Computed values

Neutral Al_Te in Al2 Sn1 Te1 (I-42d, #122) (32-atom simulation cell) was studied in PBEsol+D3 (remark: doubtful: the moment doesn't fit the electron count, so bands are partly filled on this k-mesh), where its total magnetic moment per cell equals 0.671 μ_B and its largest single-site spin moment (m_max) equals 0.039 μ_B.
Within r2SCAN+rVV10, a neutral B-on-Ga antisite in GaBNP (P3m1) (36-atom cell, from the pure elements) (remark: doubtful: it includes the strain energy of another functional's geometry) is found to have an E_form of 1.10 eV.
Within WC, Ge substituting for As in thortveitite-type Ca2As2O7 (C2/m) (1 in 6) is found to have a total magnetic moment per cell of 1 μ_B and a largest single-site spin moment (m_max) of 0.628 μ_B.
Within PET-OMat-S (machine-learned potential), neutral Si_Al in Al2 Fe5 Si1 (Fmmm, #69) (relative to the pure elements, supercell of 32 atoms) is found to have an E_form of -0.41 eV.